Simulation summary

PET-OMat-S (machine-learned potential) gives ZrRuNiSi2 [I-4m2] a volume of 14.7 Å³ per atom.
GGA-PBE predicts that wurtzite indium nitride (+1% (0001) biaxial strain) has an energy relative to the unstrained cell of 2.100 meV/atom and a mean in-plane stress, positive in tension of 2.312 GPa.
GGA-PBEsol gives monoclinic NbMoN₂ [Cm, #8] (+1% (001) biaxial strain) a lattice constant a of 12.57 Å, a lattice constant b of 2.907 Å, a lattice constant c of 7.539 Å, a density of 8.734 g/cm³, a mean distance to the nearest neighbour of 2.176 Å and a shortest distance from Nb to its first shell of neighbours of 2.171 Å.
GGA-PBE predicts that hexagonal ZrSiC₂ [P6₃mc, #186] (+1.5% (0001) biaxial strain) has a volume of 13.7 Å³ per atom.
GGA-PBE predicts that an isolated sheet of AsSbSeTe₂ (+6% in-plane biaxial strain) has a computed smallest direct gap of 0.779 eV.
GGA-PBEsol predicts that NaAs [P212121] (at 1 GPa) has a lattice constant a of 5.851 Å, a density of 3.534 g/cm³, a mean distance to the nearest neighbour of 2.675 Å, a shortest distance from Na to its first shell of neighbours of 2.885 Å, a longest distance from Na to its first shell of neighbours of 3.256 Å and a change in volume of -3.621 %.
GGA-PBEsol gives monoclinic zinc metasilicate [C2/m, #12] a mean electron effective mass of 0.36 electron masses.
GGA-PBEsol predicts that B20 CoGe [P213] has a bulk modulus of 185 GPa.
GGA-PBEsol predicts that Cs2AuTlI6 [P4/mmm] (at 4 GPa) (remark: doubtful) has a density of states within about 0.2 eV of the Fermi level of 0.191 states/eV per atom.
AM05 predicts that monoclinic MgCd₂Se₃ [P2₁, #4] (under uniaxial strain of +1% in the [010] direction, other dimensions fixed) has a computed band gap of 1.18 eV.
GGA-PBEsol predicts that tetragonal RuAl₃ [P4₂/mnm, #136] has a formation energy of -0.44 eV per atom.
rev-vdW-DF2 predicts that an isolated sheet of SnSSe (uniaxial strain of +0.75% in the sheet plane, transverse to the shortest primitive vector) has an electron affinity of 5.61 eV.
GGA-PBE gives rhombohedral KNbS₃ [R3m, #160] a mean electron effective mass of 0.43 electron masses.
PET-OMat-S (machine-learned potential) predicts that tetragonal MnFe₆Co [I4/mmm, #139] has an energy relative to the P4/mmm order with 0% unlike pairs of 6.085 meV/atom.
PET-OMat-S (machine-learned potential) predicts that rhombohedral GaAlP₂ [R3m, #160] ([0001]–[11̄00] shear strain: +2.4%) has an energy relative to the unstrained cell of 1.455 meV/atom and a shear stress of 0.907 GPa.
GGA-PBE predicts that tetragonal lanthanum niobate [P4̄m2, #115] has a hole mass (harmonic mean over directions) of 6.487 m_e.